Calculated properties

Formula, Symmetry, System, Method, Remark, Result
rhombohedral YNi4GaAl2, R-3m, "(10-10) facet, 4.6 Å film", GGA-PBEsol, -, work function Φ 4.05 eV
hexagonal Y6RuGa2, P-62m, -, optPBE-vdW, -, DOS near EF (about ±0.2 eV) 1.165 states/eV per atom
tetragonal SrIrCoB2, I-4m2, "(100) facet, 3.7 Å film", HSE12s, -, calculated bandgap 0.00 eV
tetragonal Ta6CrRu, I4/mmm, -, r²SCAN, -, lattice constant a 4.492 Å; lattice parameter c 13.16 Å
rhombohedral KMg4Bi3, R-3m, -, GGA-PBEsol, -, heat of formation -0.33 eV/atom
Cd5S2Se3, R3m, "(11-20) surface, 6.3 Å film", HISS, -, electron affinity (EA) 3.74 eV
mazorite (Ba3P2O8), -, "Sc substituting for Ba (Sc_Ba) (6-fold site), 8.33% Sc", HSE, -, lattice constant a 5.600 Å; lattice parameter c 20.85 Å; atomic volume change ΔΩ/Ω0 -1.906 %
monoclinic LaMn4Al8, C2/m, "Pb substituting for Al (Pb_Al) (10-fold site), 1 in 16", HSE12s, not the ground state, DOS near EF (about ±0.4 eV) 0.344 states/eV per atom; electron spin polarization in an energy window around EF -24.55 %; total spin moment per cell 30.82 μB; maximum site-projected spin moment 4.267 μB